1. hafnium titanium molybdenum silicide (Hf2TiMoSi2) (P2_1/m), (100) face, slab thickness = 13.8 Å: r²SCAN density of states within about 0.2 eV of the Fermi level 0.545 states/eV per atom
2. IrRhIn2 intermetallic (Fm-3m), (110) face, slab thickness = 4.5 Å: r²SCAN (remark: doubtful) density of states within about 0.2 eV of the Fermi level 0.738 states/eV per atom
3. ErAu4 (I4/m), (110) surface, 9.4 Å film: r²SCAN density of states within about 0.2 eV of the Fermi level 0.808 states/eV per atom, spin polarisation near the Fermi level -60.08 %, largest spin moment on one atom 2.882 μB
4. iridium platinum germanide (IrPtGe4), thin (110)-oriented layer, approximately 8 Å thick, with Co on the outermost Ir sites: r²SCAN density of states within about 0.2 eV of the Fermi level 0.555 states/eV per atom
5. hafnium zirconium nitride (Hf2Zr2N3) (C2/m), (110) face, slab thickness = 9.2 Å: GGA-PBEsol density of states within about 0.2 eV of the Fermi level 0.565 states/eV per atom
6. Hf4C2SbAs (P-6m2), (11-20) face, slab thickness = 6.7 Å: HSE density of states within about 0.2 eV of the Fermi level 0.414 states/eV per atom
7. CoPtCu (I4mm), (100) surface, 10.6 Å film: r²SCAN density of states within about 0.2 eV of the Fermi level 0.714 states/eV per atom, spin polarisation near the Fermi level -49.28 %, largest spin moment on one atom 2.105 μB
8. rhodium germanide (Rh2Ge) (Pnma), (100) face, slab thickness = 10.8 Å: SOGGA density of states within about 0.2 eV of the Fermi level 0.893 states/eV per atom
9. VSn2Se6 (C2/m): LDA density of states within about 0.2 eV of the Fermi level 0.591 states/eV per atom, spin polarisation near the Fermi level 58.68 %, largest spin moment on one atom 1.037 μB
10. ZrPo (P6_3/mmc), (10-10) face, slab thickness = 9.8 Å: BLYP density of states within about 0.2 eV of the Fermi level 0.839 states/eV per atom
11. CsCo2P2 (I4/mmm): GGA-PBEsol density of states within about 0.2 eV of the Fermi level 0.436 states/eV per atom
12. Al (aluminum) (R-3m), (11-20) face, slab thickness = 11.4 Å: GGA-PBEsol (remark: doubtful) density of states within about 0.2 eV of the Fermi level 0.408 states/eV per atom
13. L12 CrPt3 (Pm-3m), (111) face, slab thickness = 4.5 Å: GGA-PBEsol density of states within about 0.2 eV of the Fermi level 1.585 states/eV per atom, spin polarisation near the Fermi level 34.00 %, largest spin moment on one atom 2.754 μB
14. CoAuAgSn2 (P3m1): vdW-DF2 density of states within about 0.2 eV of the Fermi level 0.439 states/eV per atom, spin polarisation near the Fermi level -6.54 %, largest spin moment on one atom 0.117 μB
15. Rh2Pt intermetallic (Pnma), (100) face, slab thickness = 8.1 Å: HSE12s density of states within about 0.2 eV of the Fermi level 0.912 states/eV per atom
16. Hf2Zn3 intermetallic, thin (001)-oriented layer, slab thickness of about 8 Å: GGA-PBEsol density of states within about 0.2 eV of the Fermi level 1.050 states/eV per atom